DFT results

Crystal, Space group, Functional, Result
Zr2Co, Pnma, DFT-r2SCAN, principal EFG component Vzz at the Co site 3.37 ×10²¹ V/m²; asymmetry parameter of the electric field gradient at Co 0.49; absolute value of eQV_zz/h at the cobalt nucleus 34.3 MHz; highest nuclear quadrupole resonance frequency of cobalt 7.15 MHz
orthorhombic ordered YAlGe0.5Si0.5, Amm2, DFT-r2SCAN, principal EFG component Vzz at the Al site -1.91 ×10²¹ V/m²; asymmetry parameter of the electric field gradient at Al 0.35; absolute value of eQV_zz/h at the aluminum nucleus 6.77 MHz; highest nuclear quadrupole resonance frequency of aluminum 1.98 MHz; principal EFG component Vzz at the Ge site 5.91 ×10²¹ V/m²; asymmetry parameter of the electric field gradient at Ge 0.82